Computed values

ordered Ga₀.₅Al₀.₃₇₅In₀.₁₂₅As₀.₇₅Sb₀.₂₅ (No. 8), +1.2% uniaxial strain parallel to [100] / hybrid DFT (HSE06) / electron effective mass m*: 0.09 m_e
ScTeCl (No. 59) / DFT-LDA / electron effective mass m*: 1.85 m_e
C6H5FN2 (P-1), at 6 GPa / HSE06+D3(BJ) (remark: doubtful) / electron effective mass m*: 3.16 m_e
SnHg3S4 (P-43m), +2% biaxial strain in the (001) plane / v2-sregTM / electron effective mass m*: 0.30 m_e
MgZn₃Hg₂Te₆ (No. 5), biaxially strained by +1.6% in the (001) plane / DFT (PBEsol) / electron effective mass m*: 0.05 m_e
GeC (No. 156), 6 GPa / DFT-LDA / electron effective mass m*: 0.48 m_e
Hf₂ZrNi₄As₄ (No. 121) / hybrid DFT (HSE06) (remark: doubtful) / electron effective mass m*: 0.46 m_e
C10H12N2 (P21/c), at 1.5 GPa / HSE06+D3(BJ) / electron effective mass m*: 1.17 m_e
C₈H₂₆Al₂N₄ (No. 2), 4.5 GPa / r²SCAN+D3(BJ) / electron effective mass m*: 1.37 m_e
C₁₀H₄N₄S₄ (No. 14) / DFT-LDA / electron effective mass m*: 3.79 m_e
BaMgSn₂O₆ (No. 146) / mBJ / electron effective mass m*: 0.41 m_e
Ga2Al3P5 (R3m) / DFT (PBEsol) / electron effective mass m*: 0.34 m_e